When the complex formed by gallium at the indium position and an interstitial fluorine atom in bixbyite diindium trioxide [Ia-3] (charge 0, spin 1/2, on the In site with 6 O at a mean 2.18 Å, about C1 symmetry, nucleus: In with 6 O at 2.13 to 2.24 Å, 3.47 Å from the atom with the most spin) is calculated with DD-PBE0 on HSE06 geometries (remark: the isotropic part lacks core polarization), the isotropic ¹¹⁵In hyperfine coupling a is -17.2 MHz and the axial ¹¹⁵In hyperfine coupling b (A∥ = a + 2b) is -0.54 MHz.

We ran r2SCAN on HSE06 geometries on gallium at the phosphorus position in InP (indium monophosphide) (charge 0, spin 1, about C3v symmetry, nucleus: In with 3 P at 2.54 to 2.57 Å and 1 Ga at 2.69 Å, 2.69 Å from the atom with the most spin, mean of 3 alike) (remark: the ground state is unsure; the isotropic part lacks core polarization; in a test radical the isotropic part was over 25% off the all-electron value) and found that its isotropic ¹¹⁵In hyperfine coupling a is 256 MHz and its axial ¹¹⁵In hyperfine coupling b (A∥ = a + 2b) is 44.5 MHz.